HISS run on N dangling bond (backed by two Si) near the interface of SiO2 on Si3N4 (model 2), 0.9 Å into the amorphous Si3N4 from interface 2 (remark: one site in one model; shallow levels aren't counted) finished: thermodynamically stable charge state with E_F at the valence band maximum of amorphous Si3N4 = 0.00 e, stable charge state with the Fermi level at the conduction band minimum of a-Si3N4 = -1 e